Simulation summary

With BEEF-vdW + harmonic transition-state theory on rescaled rev-vdW-DF2 geometries and vibrations, we obtain for inward hopping of B at the Ru (10-11) facet (boron coverage 1.5 nm⁻², from the most favorable site on the surface to the most favorable one at most 2.15 Å beneath it) (remark: not checked against measurements) a decimal logarithm of the rate constant k in reciprocal seconds at 200 °C of -5.6, a decimal logarithm of the rate constant k in reciprocal seconds at 300 °C of -2.3 and a decimal logarithm of the rate constant k in reciprocal seconds at 400 °C of 0.0.
With rev-vdW-DF2 + harmonic transition-state theory, we obtain for in-diffusion of Cl at Si/Ti-terminated C54-TiSi2(131) (axes a < b < c, 1.4 Cl atoms/nm², from its most stable site on the surface to that 2.15 to 4.3 Å deep) (remark: not checked against measurements; rough, as the saddle is mainly a motion of other atoms; the saddle leads to a state with a displaced host atom) a decimal logarithm of the rate constant k in reciprocal seconds at 200 °C of -56.9, a decimal logarithm of the rate constant k in reciprocal seconds at 300 °C of -45.0 and a decimal logarithm of the rate constant k in reciprocal seconds at 400 °C of -36.6.
Calculations on the inward H diffusion step at the RuAl(110) surface terminated by Al and Ru (weakest-bound adatom at 10.5 H/nm² coverage (8 per cell), other adatoms staying on the surface, most stable site within 2.15 Å of the surface → most stable site at 2.15–4.3 Å depth, tunneling neglected) with r²SCAN+rVV10 + harmonic transition-state theory on rescaled rev-vdW-DF2 geometries and vibrations (remark: not checked against measurements; the slab may have a lower magnetic state) yield a decimal logarithm of the rate constant k in reciprocal seconds at 200 °C of 12.2, a decimal logarithm of the rate constant k in reciprocal seconds at 300 °C of 12.4 and a decimal logarithm of the rate constant k in reciprocal seconds at 400 °C of 12.5.
Calculations on inward transport of atomic hydrogen at the Mo3Si (110) facet terminated by silicon (weakest-bound adatom at 10.3 H/nm² coverage (7 per cell), other adatoms staying on the surface, most stable site within 2.15 Å of the surface → most stable site at 2.15–4.3 Å depth, tunneling neglected) with RPBE + harmonic transition-state theory on rescaled rev-vdW-DF2 geometries and vibrations (remark: not checked against measurements) yield a decimal logarithm of the rate constant k in reciprocal seconds at 200 °C of 5.0, a decimal logarithm of the rate constant k in reciprocal seconds at 300 °C of 6.4 and a decimal logarithm of the rate constant k in reciprocal seconds at 400 °C of 7.5.
With BEEF-vdW + harmonic transition-state theory on rescaled rev-vdW-DF2 geometries and vibrations, we obtain for inward hopping of F at the Mo (100) facet (1.3 F nm⁻², initial state: lowest-energy site ≤ 2.15 Å deep, final state: lowest-energy site 2.15–4.3 Å deep) (remark: not checked against measurements) a decimal logarithm of the rate constant k in reciprocal seconds at 200 °C of 4.1, a decimal logarithm of the rate constant k in reciprocal seconds at 300 °C of 5.5 and a decimal logarithm of the rate constant k in reciprocal seconds at 400 °C of 6.5.